Simulation summary

a Si dangling bond (backed by three O) near the interface of SiO2 on Si(001) (model 2), 2.6 Å into the amorphous SiO2 from interface 1, total charge 0, reaction: Si-Cl + H2O → Si-OH + HCl
functional: r2SCAN+rVV10
remark: one path at one site in one model; not checked against measurements
energy of the initial state relative to the neutral passivated site alone and H2O in the gas: -0.53 eV
energy of the transition state relative to the neutral passivated site alone and H2O in the gas: 0.61 eV
energy of the final state relative to the neutral passivated site alone and H2O in the gas: -0.93 eV